{"formula": "ZrTiSi", "sg": "P31m", "case": "neutral Si vacancy (next to 6 Ti and 3 Zr), 27-atom cell", "xc": "r²SCAN", "DOS near EF (about ±0.4 eV) [states/eV per atom]": 0.835}
{"formula": "TiCoGe", "sg": "P31m, #157", "xc": "r²SCAN", "DOS near EF (about ±0.4 eV) [states/eV per atom]": 0.625, "spin polarisation near the Fermi level [%]": 9.35, "maximum atom-resolved spin moment [μ_B]": 0.492}
{"formula": "Zr₆MnSi₂", "sg": "P31m, #157", "case": "neutral Si-site vacancy (V(Si)), 27-atom supercell", "xc": "HSE", "DOS near EF (about ±0.4 eV) [states/eV per atom]": 0.820}
{"formula": "Sr₂ZrAlO₆", "sg": "Fm3̄m, #225", "xc": "optB88-vdW", "DOS near EF (about ±0.4 eV) [states/eV per atom]": 0.472}
{"formula": "Ca2Y3S6", "sg": "C2/m", "case": "N substituting for S (site 2 of 2), 1 in 18", "xc": "r2SCAN+SOC", "DOS near EF (about ±0.4 eV) [states/eV per atom]": 0.193}
{"formula": "Ir₃Si", "sg": "I4/mcm, #140", "xc": "r2SCAN+rVV10", "DOS near EF (about ±0.4 eV) [states/eV per atom]": 0.540}
{"formula": "TaSn₂", "sg": "I4/mcm, #140", "xc": "HSE12", "DOS near EF (about ±0.4 eV) [states/eV per atom]": 0.427}
{"formula": "ordered Ni₂Ge₀.₅Si₀.₅", "sg": "P4mm, #99", "case": "neutral Si-site vacancy (V(Si)), 24-atom supercell", "xc": "HSE", "DOS near EF (about ±0.4 eV) [states/eV per atom]": 0.324}
{"formula": "α′-Ag₃In", "sg": "Pm3̄m, #221", "case": "Mn substituting for In (Mn(In)), 1-in-8 replacement", "xc": "PBEsol+SOC", "DOS near EF (about ±0.4 eV) [states/eV per atom]": 0.326, "total spin moment per cell [μ_B]": 4.215, "maximum atom-resolved spin moment [μ_B]": 4.037, "largest single-atom μ_orb (magnitude) [μ_B]": 0.007}
{"formula": "CuSn₂S₄", "sg": "Fd3̄m, #227", "xc": "r²SCAN", "DOS near EF (about ±0.4 eV) [states/eV per atom]": 0.380}
{"formula": "TiCoSi", "sg": "P6̄2m, #189", "case": "Cu substituting for Si (Cu(Si)) (next to 6 Co and 3 Ti), 1-in-9 replacement", "xc": "GGA-PBEsol", "DOS near EF (about ±0.4 eV) [states/eV per atom]": 0.734}
{"formula": "InTe", "sg": "Fm-3m", "case": "neutral Te vacancy, 32-atom cell", "xc": "r²SCAN", "DOS near EF (about ±0.4 eV) [states/eV per atom]": 0.377}
{"formula": "La₂Au", "sg": "Pnma, #62", "case": "Cu substituting for Au (Cu(Au)), 1-in-8 replacement", "xc": "r²SCAN", "DOS near EF (about ±0.4 eV) [states/eV per atom]": 0.904}
{"formula": "W₂B", "sg": "I4/mcm, #140", "xc": "TM", "DOS near EF (about ±0.4 eV) [states/eV per atom]": 0.536}
{"formula": "ScZr₃N", "sg": "Pm3̄m, #221", "xc": "HSE", "DOS near EF (about ±0.4 eV) [states/eV per atom]": 0.739}
{"formula": "TaCo₄Ag", "sg": "F4̄3m, #216", "case": "neutral Co-site vacancy (V(Co)), 24-atom supercell", "xc": "GGA-PBEsol", "DOS near EF (about ±0.4 eV) [states/eV per atom]": 1.218, "spin polarisation near the Fermi level [%]": -45.88, "total spin moment per cell [μ_B]": 13.2, "maximum atom-resolved spin moment [μ_B]": 1.059}